Crystal, Space group, System, Theory, Median optical transition energy [eV], Energy relative to the unstrained structure [meV per atom], Axial stress under uniaxial loading (tensile positive) [GPa]
Br4 Cd1 Na2, Cmmm, "-2.25% [001] uniaxial strain, lateral dimensions fixed", GGA-PBEsol, 7.830, 2.213, -0.912